| formula | case | functional | remark | segregation energy from the same sort of site in bulk RuAl (negative if bound) at the most stable site [eV] |
|---|---|---|---|---|
| Σ7(321)[-111] symmetric tilt GB of CsCl-type RuAl with Ni replacing Al | 1.0 solute atoms per nm² | GGA-PBEsol | not checked against measurements | -0.32 |